Simulation summary

## Ge10SiC (space group Cm)
PBEsol results
cell volume per atom: 20 Å3/atom

## CaSbO3 (space group R-3)
PBEsol results
electron effective mass: 0.50 m_e

## PbGe3C2 (space group P3m1), -2.25% equibiaxial strain in (11-20), other strain components zero
LDA results
D(E) averaged from about 0.2 eV below to about 0.2 eV above EF: 0.122 states/eV per atom

## IrRhMnHf (space group P-42m)
PBEsol results
cell volume per atom: 15 Å3/atom

## Sc5Au3 (space group P4/mmm)
MACE-MPA-0 (machine-learned potential) results
bulk modulus K: 56 GPa

## PbPtTi (space group F-43m)
LDA results
cell volume per atom: 20 Å3/atom

## CuFeSr2P2 (space group P-6m2)
PET-OMat-S (machine-learned potential) results
remark: not the ground state; without LO-TO splitting
top zone-centre optical mode: 293 cm⁻¹

## In6Au3Pd (space group P3m1)
PBEsol results
E_form: -0.3 eV atom⁻¹